non-crystalline Ga-Zn oxide of metal composition Ga:Zn = 1:1, 12 non-hydroxyl O atoms (those within 4 Å of the defect) at interstitial H (charge +1; as a hydroxyl; nearest metals Zn at 2.5 Å, Ga at 2.5 Å, Ga at 2.5 Å, Ga at 2.6 Å and Zn at 2.8 Å); r2SCAN (remark: not checked against measurements; a learned potential made the glass; includes a lasting rearrangement of the glass; without the cell's charged background, about 0.2 eV higher per unit of positive charge); mean O 1s binding energy shift in the initial-state approximation, relative to the same atoms without the defect: -0.04 eV
non-crystalline Ga-Zn oxide of metal composition Ga:Zn = 1:5, 13 O atoms (those within 4 Å of the defect) at an O vacancy holding one H (charge -1; as H on metal; the missing O was bonded to 1 Ga and 3 Zn; nearest metals Ga at 1.6 Å, Zn at 1.7 Å, Zn at 2.1 Å, Zn at 2.2 Å and Zn at 3.0 Å); r2SCAN (remark: not checked against measurements; a learned potential made the glass; it may ionize in a larger cell; metals trap two of the electrons, and in HSE06 such forms are almost never as stable as charge +1; without the cell's charged background, about 0.2 eV higher per unit of positive charge); mean O 1s binding energy shift in the initial-state approximation, relative to the same atoms without the defect: -0.22 eV
low-density amorphous InGaZnO4 (5.24 g/cm³), 14 O atoms (those within 4 Å of the defect) at an O vacancy holding one H (charge -1; as H on metal; the missing O was bonded to 1 In, 1 Ga and 1 Zn; nearest metals Ga at 1.5 Å, Zn at 1.7 Å, In at 2.3 Å, Zn at 3.0 Å and Zn at 3.3 Å); r2SCAN (remark: not checked against measurements; a learned potential made the glass; it may ionize in a larger cell; metals trap two of the electrons, and in HSE06 such forms are almost never as stable as charge +1; without the cell's charged background, about 0.2 eV higher per unit of positive charge); mean O 1s binding energy shift in the initial-state approximation, relative to the same atoms without the defect: -0.19 eV
amorphous In-Ga-Zn oxide (In:Ga:Zn = 1:3:6), 15 O atoms (those within 4 Å of the defect) at an O vacancy (charge +2; the missing O was bonded to 1 Ga and 3 Zn; nearest metals Zn at 2.2 Å, Ga at 2.3 Å, Zn at 2.5 Å, Zn at 2.6 Å and Ga at 3.1 Å); r2SCAN (remark: not checked against measurements; a learned potential made the glass; includes a lasting rearrangement of the glass; without the cell's charged background, about 0.2 eV higher per unit of positive charge); mean O 1s binding energy shift in the initial-state approximation, relative to the same atoms without the defect: 0.03 eV
TaN(001)/a-Al2O3/TaN(001) stack, model's 8 O atoms bonded to two Al and one Ta in the amorphous Al2O3 in a stack; PBEsol on r2SCAN geometries (remark: atoms' shifts narrowly missed their lab check; one small model of the interface; the stack has a lower, rebuilt form; the shift's zero is unsure by a few tenths of an eV); mean O 1s initial-state CLS with respect to the average line position 3–5.5 Å from the metal in a-Al2O3: -0.27 eV; minimum initial-state ΔE_B(O 1s) relative to the mean E_B at 3–5.5 Å from the metal in amorphous Al2O3: -0.58 eV; highest oxygen 1s core-level binding-energy shift (initial state) from the average over the amorphous Al2O3 region 3 to 5.5 Å from the metal: 0.13 eV
non-crystalline In-Zn oxide of metal composition In:Zn = 5:1, 13 O atoms (those within 4 Å of the defect) at an O vacancy (charge +2; the missing O was bonded to 2 In and 2 Zn; nearest metals Zn at 2.3 Å, In at 2.4 Å, In at 2.4 Å, Zn at 2.7 Å and In at 3.8 Å); r2SCAN (remark: not checked against measurements; a learned potential made the glass; without the cell's charged background, about 0.2 eV higher per unit of positive charge); mean O 1s binding energy shift in the initial-state approximation, relative to the same atoms without the defect: 0.34 eV
amorphous In-Zn oxide (In:Zn = 1:3), 16 non-hydroxyl O atoms (those within 4 Å of the defect) at an O vacancy holding two H (charge +2; as one H on metal and a hydroxyl; the missing O was bonded to 4 Zn; nearest metals Zn at 1.9 Å, Zn at 1.9 Å, Zn at 2.1 Å, Zn at 3.2 Å and Zn at 3.4 Å); r2SCAN (remark: not checked against measurements; a learned potential made the glass; without the cell's charged background, about 0.2 eV higher per unit of positive charge); mean O 1s binding energy shift in the initial-state approximation, relative to the same atoms without the defect: 0.17 eV
a-InGaZnO (In:Ga:Zn = 2:1:3), 14 O atoms (those within 4 Å of the defect) at an O vacancy holding one H (charge -1; as H on metal; the missing O was bonded to 2 In and 2 Zn; nearest metals Zn at 1.8 Å, Zn at 1.9 Å, In at 2.4 Å, In at 3.1 Å and Zn at 3.5 Å); r2SCAN (remark: not checked against measurements; a learned potential made the glass; the structure isn't a minimum in HSE06; it may ionize in a larger cell; metals trap two of the electrons, and in HSE06 such forms are almost never as stable as charge +1; without the cell's charged background, about 0.2 eV higher per unit of positive charge); mean O 1s binding energy shift in the initial-state approximation, relative to the same atoms without the defect: -0.01 eV